compound	symmetry	system	functional	remark	result
Sc₄PdIn₃ intermetallic	P4/mmm	(110) facet, 11.6 Å slab	r2SCAN+D3(BJ)	-	work function 3.81 eV
lanthanum tin germanide La₂SnGe₂	P4/mbm	-	r2SCAN	-	formation energy -0.88 eV per atom
zinc metasilicate	Ibam	Ga_Si, 1/12 substitution	PBEsol	-	net spin moment of the cell 0.901 μB; largest spin moment on one atom 0.199 μB
ordered CsPbI₀.₅Br₂.₅	Cm	-	r2SCAN	-	shear modulus (Hill average) 6.99 GPa; Young's modulus (Hill average) 18.45 GPa; energy of mixing from CsPbI3 and CsPbBr3 in the Cmcm structure 3.008 meV/atom; Poisson's ratio (Hill average) 0.321; longitudinal speed of sound in a polycrystal 2.308 km/s; transverse speed of sound in a polycrystal 1.187 km/s
palladium selenide Pd₃Se	Cmcm	(100) facet, 7.7 Å slab	PET-OMat-S (machine-learned potential)	-	surface energy 1.16 J/m²
ordered Cs₀.₅Rb₀.₅ZnP	P-3m1	-	PBEsol	-	elastic Debye temperature 276.1 K
chalcopyrite cadmium tin diarsenide	-	In_Cd, doped with 12.5% indium	HSE06	-	calculated gap between filled and empty levels 0.000 eV
TaMn2Cr3	Amm2	-	r2SCAN	-	formation energy 0.27 eV per atom
(010)-oriented Ba₂Zn₂PAsO surface	Cm	10.1 Å slab	r2SCAN	-	electron affinity 2.63 eV
Au7Cu2	P-62m	-	r2SCAN+D3(BJ)	-	density of states within about 0.2 eV of the Fermi level 0.260 states/eV per atom
Hf3Ti3Mo2N8	P2/m	-	PET-OMat-S (machine-learned potential)	-	volume 10.6 Å³ per atom
hafnium titanium nickel silicide HfTi₂Ni₂Si₃	Pm	neutral v_Ni (3-fold site), 32-atom supercell, referenced to the pure elements	BEEF-vdW	doubtful: it includes the strain energy of another functional's geometry	formation energy 0.88 eV